Simulation summary

- ordered ScSn$_{0.5}$Ge$_{0.5}$ (Imma): r2SCAN density 5.46 g/cm³, energy above competing phases 75 meV/atom, cohesive energy 4.52 eV/atom, states at Fermi level 0.75 per eV per atom
- AlCO$_2$N (C2/c): r2SCAN volume 9.4 Å³/atom